Simulation summary

| compound | space group | theory | result |
|---|---|---|---|
| tetragonal Ba1 Ga4 Zn3 | P4/mmm, tetragonal | r²SCAN | Ga quadrupolar coupling constant C_Q (absolute value) 18.6 MHz; position of the highest-frequency peak in the gallium NQR spectrum 9.32 MHz |
| monoclinic Au1 Mg2 Pd2 | C2/m, monoclinic | r²SCAN | Pd quadrupolar coupling constant C_Q (absolute value) 33.3 MHz; position of the highest-frequency peak in the palladium NQR spectrum 9.14 MHz |
| hexagonal As2 La2 Ni1 Pd1 | P-6m2, hexagonal | r²SCAN | Ni quadrupolar coupling constant C_Q (absolute value) 24.1 MHz; position of the highest-frequency peak in the nickel NQR spectrum 12.0 MHz |
| tetragonal Ga1 Ni1 Rh1 Ti1 | I-4m2, tetragonal | r²SCAN | Ni quadrupolar coupling constant C_Q (absolute value) 13.8 MHz; position of the highest-frequency peak in the nickel NQR spectrum 6.90 MHz; EFG tensor eigenvalue V_zz for Rh -3.44 ×10²¹ V/m²; Rh quadrupolar asymmetry parameter η_Q 0.00; EFG tensor eigenvalue V_zz for Ga 1.35 ×10²¹ V/m²; Ga quadrupolar asymmetry parameter η_Q 0.00 |
| tetragonal Ge2 Ni4 Sc1 | P4_2/mnm, tetragonal | r²SCAN | Ni quadrupolar coupling constant C_Q (absolute value) 4.04 MHz; position of the highest-frequency peak in the nickel NQR spectrum 2.17 MHz; EFG tensor eigenvalue V_zz for Ge 3.87 ×10²¹ V/m²; Ge quadrupolar asymmetry parameter η_Q 0.90; Ge quadrupolar coupling constant C_Q (absolute value) 18.4 MHz; position of the highest-frequency peak in the germanium NQR spectrum 2.85 MHz |
| Sc2PdZn6 | C2/m | r²SCAN | Pd quadrupolar coupling constant C_Q (absolute value) 27.0 MHz; position of the highest-frequency peak in the palladium NQR spectrum 7.84 MHz |
| orthorhombic Hf2 Mo1 Zn2 | Cmmm, orthorhombic | r²SCAN | Mo quadrupolar coupling constant C_Q (absolute value) 1.56 MHz; position of the highest-frequency peak in the molybdenum NQR spectrum 0.467 MHz; EFG tensor eigenvalue V_zz for Zn 6.27 ×10²¹ V/m²; Zn quadrupolar asymmetry parameter η_Q 0.69; Zn quadrupolar coupling constant C_Q (absolute value) 18.5 MHz; position of the highest-frequency peak in the zinc NQR spectrum 5.15 MHz |
| rhombohedral Cu1 La1 Ni1 Zn1 | R3m, rhombohedral | r²SCAN | Ni quadrupolar coupling constant C_Q (absolute value) 23.8 MHz; position of the highest-frequency peak in the nickel NQR spectrum 11.9 MHz; EFG tensor eigenvalue V_zz for Cu 7.16 ×10²¹ V/m²; Cu quadrupolar asymmetry parameter η_Q 0.00; Cu quadrupolar coupling constant C_Q (absolute value) 38.1 MHz; position of the highest-frequency peak in the copper NQR spectrum 19.0 MHz |
| orthorhombic Cu2 Mg1 Sr1 Zn1 | Imm2, orthorhombic | r²SCAN | Mg quadrupolar coupling constant C_Q (absolute value) 1.40 MHz; position of the highest-frequency peak in the magnesium NQR spectrum 0.418 MHz; EFG tensor eigenvalue V_zz for Zn -3.73 ×10²¹ V/m²; Zn quadrupolar asymmetry parameter η_Q 0.13; Zn quadrupolar coupling constant C_Q (absolute value) 11.0 MHz; position of the highest-frequency peak in the zinc NQR spectrum 3.29 MHz |
| Sc6AlAs2Se3 | C2/m | r²SCAN | As quadrupolar coupling constant C_Q (absolute value) 5.91 MHz; position of the highest-frequency peak in the arsenic NQR spectrum 3.23 MHz |
| orthorhombic Am2 Ga1 O7 Sb1 | Imma, orthorhombic | r²SCAN | Sb quadrupolar coupling constant C_Q (absolute value) 166 MHz; position of the highest-frequency peak in the antimony NQR spectrum 49.1 MHz |
| orthorhombic Al1 Ni1 Pd6 | Cmmm, orthorhombic | r²SCAN | Al quadrupolar coupling constant C_Q (absolute value) 7.23 MHz; position of the highest-frequency peak in the aluminum NQR spectrum 2.15 MHz |